Relaxed structures from a DFT study of an interstitial O2 molecule in amorphous In-Ga-Zn oxide (In:Ga:Zn = 2:1:3)

They can include metastable forms and reference structures, such as a clean host or a free molecule. Learned potentials proposed many of the starting structures, and made any amorphous part.

A periodic cell (Ga12In24O92Zn36, net moment 2 μB), relaxed in r2SCAN:
164
Lattice="12.6329 0 0 0 12.6329 0 0 0 12.6329" pbc="T T T"
Ga 8.985 4.458 0.096
Zn 8.559 9.394 0.105
In 6.471 12.018 0.063
O 3.452 2.067 0.382
Zn 4.174 5.699 0.422
Zn 10.994 7.088 0.442
In 1.81 8.46 0.394
Zn 11.48 9.932 0.442
Zn 1.502 1.762 0.473
Ga 0.726 5.105 0.509
O 1.657 10.836 0.617
O 8.478 11.239 0.685
Zn 10.825 0.636 0.836
O 2.273 6.174 0.821
O 12.177 1.978 0.852
O 5.482 7.122 0.865
O 5.63 10.293 1.037
O 6.291 1.082 1.26
O 12.504 8.456 1.254
Zn 3.595 10.882 1.26
O 4.972 4.197 1.504
O 11.254 11.512 1.624
O 9.54 3.779 1.713
In 7.442 6.666 1.693
In 7.957 2.281 1.859
O 7.923 8.649 1.896
O 2.97 9.032 2.064
Zn 0.611 11.704 2.102
Zn 3.733 2.692 2.185
O 0.381 4.444 2.227
O 10.575 6.377 2.193
O 9.462 0.882 2.332
Ga 9.322 11.626 2.298
O 1.524 0.827 2.363
Zn 4.554 8.034 2.361
Ga 6.727 9.902 2.498
Zn 0.401 2.438 2.76
Zn 2.197 5.662 2.825
O 6.995 5.2 3.013
Zn 11.784 7.67 2.957
O 4.002 11.67 3.035
Zn 5.759 0.176 3.112
O 7.306 11.532 3.11
In 10.996 4.581 3.213
Ga 5.103 4.879 3.292
O 4.138 6.47 3.338
O 3.191 4.09 3.484
Zn 1.589 8.957 3.504
O 4.63 1.682 3.564
O 1.059 7.075 3.591
O 5.568 9.123 3.741
O 0.925 10.729 3.74
O 7.59 2.365 3.896
O 11.543 2.43 3.999
O 9.777 11.069 3.971
In 2.864 0.639 4.069
O 8.834 7.241 4.264
In 9.609 1.837 4.403
O 11.384 8.666 4.469
O 1.623 2.333 4.638
O 7.685 7.029 4.684
In 4.022 10.379 4.69
In 11.716 10.727 4.724
O 9.617 4.11 4.9
In 7.594 4.285 4.965
O 5.511 4.4 5.049
O 12.002 5.282 5.045
Zn 3.797 7.041 5.135
O 2.776 8.745 5.202
In 8.011 11.561 5.168
Zn 5.753 2.024 5.333
Ga 2.77 3.708 5.34
Ga 0.759 6.386 5.291
O 6.109 12.588 5.349
Zn 9.754 8.819 5.478
Zn 6.398 8.687 5.571
O 2.503 5.649 5.69
O 8.027 9.576 5.736
O 3.194 12.034 5.772
O 9.252 0.453 5.876
In 0.078 1.833 5.876
O 12.305 12.423 5.886
O 3.976 2.477 6.073
O 5.292 7.283 6.335
O 5.088 9.959 6.518
O 7.216 2.577 6.645
In 10.628 5.01 6.627
Zn 5.548 5.408 6.733
O 0.589 7.481 6.735
O 10.861 10.111 6.658
O 10.075 7.113 6.763
Zn 1.478 11.92 6.808
O 7.529 5.476 6.922
Ga 2.013 8.642 6.93
O 11.619 3.095 6.998
In 5.13 11.948 7.127
O 1.904 3.812 7.3
Zn 11.55 8.355 7.349
Zn 10.996 11.928 7.384
Zn 8.21 0.963 7.487
O 1.33 10.18 7.489
O 1.456 1.063 7.573
Zn 8.443 7.115 7.759
In 3.249 2.211 7.943
Zn 2.691 5.573 7.858
O 7.024 12.09 8.141
O 4.532 4.68 8.222
O 3.071 7.733 8.155
In 5.083 8.415 8.186
In 7.505 3.826 8.302
O 9.572 4.031 8.306
Zn 0.321 3.834 8.37
O 9.909 0.538 8.515
Zn 10.564 2.321 8.46
O 4.613 0.635 8.648
O 7.174 8.341 8.591
O 11.896 5.419 8.802
O 12.231 11.919 9.021
O 11.95 8.51 9.261
Zn 0.463 10.131 9.252
Zn 0.717 0.9 9.391
O 7.657 2.005 9.4
O 5.061 10.193 9.379
In 7.329 10.336 9.534
Ga 6.313 0.683 9.608
O 12.186 2.487 9.638
O 9.318 6.936 9.7
Zn 10.187 5.206 9.771
O 2.126 5.705 9.783
O 9.384 10.343 9.835
O 2.664 2.395 9.885
Ga 5.086 5.23 9.882
O 6.924 5.013 9.953
In 0.214 6.719 10.11
O 5.059 7.077 10.054
Zn 10.248 8.666 10.218
O 2.092 10.899 10.216
Zn 3.081 7.506 10.289
In 10.501 12.023 10.29
In 7.412 7.007 10.559
Ga 3.804 10.439 10.701
Zn 2.473 4.069 10.779
O 7.091 12.054 10.772
O 5.443 1.608 10.996
Zn 8.68 2.147 11.011
O 1.382 8.114 11.05
In 3.48 0.94 11.126
O 9.982 3.904 11.261
O 1.319 0.653 11.416
O 4.363 4.54 11.443
O 7.188 8.918 11.4
O 11.94 10.973 11.514
O 10.203 1.062 11.599
In 11.773 2.805 11.619
Ga 1.052 11.48 11.641
O 3.721 8.916 11.771
O 12.11 5.899 12.02
O 4.229 11.775 11.961
O 1.11 3.64 12.092
O 10.23 8.622 12.214
Zn 5.525 8.724 12.347
In 5.491 2.92 12.53
O 7.654 3.089 12.508
O 8.263 6.12 12.503

A periodic cell (Ga12In24O92Zn36, net moment 2 μB), relaxed in HSE06:
164
Lattice="12.6329 0 0 0 12.6329 0 0 0 12.6329" pbc="T T T"
Ga 8.974 4.454 0.098
Zn 8.548 9.359 0.125
In 6.48 12.006 0.075
O 3.456 2.086 0.385
Zn 4.153 5.676 0.427
In 1.806 8.461 0.394
Zn 11.486 9.938 0.43
Zn 1.498 1.766 0.461
Ga 0.725 5.092 0.517
Zn 11.038 7.103 0.453
O 1.65 10.843 0.617
O 8.463 11.209 0.707
Zn 10.825 0.637 0.805
O 12.17 1.984 0.825
O 2.264 6.157 0.835
O 5.428 7.128 0.861
O 5.625 10.298 1.033
O 6.297 1.072 1.254
O 12.515 8.47 1.259
Zn 3.588 10.877 1.257
O 4.994 4.192 1.51
In 7.353 6.644 1.649
O 11.247 11.521 1.606
O 9.515 3.787 1.717
In 7.958 2.27 1.844
O 7.867 8.609 1.894
O 2.949 9.029 2.055
Zn 0.605 11.7 2.107
Zn 3.761 2.695 2.194
O 0.383 4.423 2.228
O 10.644 6.351 2.187
O 9.46 0.886 2.305
Ga 9.341 11.631 2.285
O 1.516 0.839 2.361
Zn 4.528 8.037 2.379
Ga 6.717 9.9 2.494
Zn 0.384 2.431 2.76
Zn 2.193 5.659 2.835
O 6.97 5.249 3.047
Zn 11.797 7.668 2.974
O 3.986 11.666 3.038
Zn 5.748 0.167 3.11
O 7.295 11.523 3.11
In 10.998 4.574 3.211
Ga 5.097 4.887 3.308
O 4.129 6.47 3.354
O 3.198 4.088 3.495
Zn 1.587 8.962 3.511
O 4.619 1.666 3.578
O 1.064 7.075 3.613
O 5.545 9.143 3.739
O 0.899 10.728 3.745
O 7.607 2.359 3.87
O 11.531 2.434 4.002
O 9.794 11.122 3.966
In 2.851 0.639 4.053
O 8.884 7.166 4.131
In 9.61 1.822 4.376
O 11.349 8.686 4.455
O 1.626 2.324 4.656
O 7.828 6.991 4.668
In 4.008 10.399 4.7
In 11.705 10.72 4.737
O 9.604 4.115 4.886
In 7.583 4.233 4.97
O 11.989 5.296 5.048
O 5.516 4.394 5.054
In 8.019 11.563 5.139
Zn 3.792 7.047 5.152
O 2.781 8.76 5.205
Ga 2.774 3.703 5.35
Ga 0.758 6.38 5.304
Zn 5.732 2.008 5.357
O 6.117 12.581 5.362
Zn 6.362 8.744 5.572
Zn 9.77 8.833 5.555
O 2.499 5.641 5.697
O 8.02 9.581 5.676
O 3.182 12.054 5.749
O 9.222 0.468 5.851
In 0.08 1.833 5.878
O 12.302 12.435 5.875
O 3.977 2.492 6.099
O 5.306 7.302 6.336
O 5.046 9.982 6.535
O 7.218 2.587 6.638
In 10.606 5 6.602
Zn 5.571 5.425 6.726
O 0.607 7.488 6.734
O 10.904 10.111 6.685
O 10.076 7.107 6.77
Zn 1.476 11.919 6.788
O 7.543 5.462 6.918
Ga 2.025 8.65 6.934
O 11.628 3.105 6.984
In 5.152 11.951 7.131
O 1.909 3.805 7.309
Zn 11.569 8.335 7.374
Zn 11.025 11.929 7.391
Zn 8.21 0.947 7.485
O 1.349 10.185 7.495
O 1.443 1.057 7.576
Zn 8.441 7.096 7.774
In 3.226 2.182 7.94
Zn 2.708 5.56 7.867
O 4.546 4.719 8.219
O 3.09 7.752 8.156
In 5.092 8.422 8.194
O 7.025 12.085 8.162
In 7.52 3.822 8.294
O 9.582 4.036 8.293
Zn 0.314 3.848 8.362
O 9.921 0.543 8.5
Zn 10.583 2.325 8.451
O 4.626 0.637 8.625
O 7.176 8.358 8.586
O 11.907 5.428 8.831
O 12.233 11.925 9.035
Zn 0.464 10.135 9.245
O 11.957 8.501 9.287
Zn 0.72 0.903 9.402
O 7.653 2.005 9.392
O 5.071 10.182 9.397
Ga 6.307 0.684 9.611
O 12.191 2.492 9.642
In 7.325 10.339 9.554
O 9.306 6.939 9.708
Zn 10.188 5.21 9.764
O 2.136 5.706 9.785
O 2.685 2.384 9.884
O 6.93 5.021 9.925
Ga 5.096 5.237 9.879
O 9.374 10.356 9.855
In 0.229 6.711 10.129
O 5.077 7.08 10.061
Zn 10.246 8.674 10.231
O 2.087 10.886 10.224
Zn 3.088 7.512 10.283
In 10.504 12.025 10.277
In 7.406 7.007 10.549
Ga 3.803 10.451 10.7
Zn 2.483 4.061 10.774
O 7.064 12.052 10.785
O 5.437 1.624 10.988
Zn 8.673 2.15 11.008
O 1.392 8.089 11.07
In 3.488 0.953 11.15
O 9.983 3.909 11.272
O 1.341 0.647 11.417
O 4.378 4.54 11.437
O 7.185 8.899 11.403
O 11.942 10.992 11.512
O 10.199 1.058 11.572
In 11.77 2.818 11.609
Ga 1.055 11.48 11.639
O 3.714 8.93 11.764
O 12.125 5.897 12.025
O 4.224 11.786 11.954
O 1.104 3.642 12.081
O 10.23 8.619 12.229
Zn 5.513 8.726 12.34
In 5.491 2.924 12.524
O 7.647 3.081 12.509
O 8.212 6.094 12.499
